HSE06@PBE gives an isolated sheet of WSSe (+1.6% biaxial strain in its plane) (remark: doubtful) an IP of 5.2 eV.

PBE gives an isolated sheet of HfSnS4 an IP of 6.6 eV.

rSCAN gives a sheet of ZrS2 (on the lattice of ZrSe2) an IP of 7.1 eV.

revPBE gives a sheet of Ga2SeS (-2% biaxial strain in its plane) (remark: doubtful) an IP of 6.0 eV.

PBEsol gives an isolated sheet of InTe (on the lattice of InSe) an IP of 4.9 eV.

HSE06@PBE predicts that a sheet of Mo2SeS3 (+2.4% uniaxial strain along a shortest lattice vector, other dimensions held) (remark: doubtful) has an IP of 5.7 eV.

HSE06 predicts that an isolated sheet of MoTe2 has an IP of 5.2 eV.

r2SCAN predicts that an isolated sheet of MnF2 has an IP of 6.1 eV.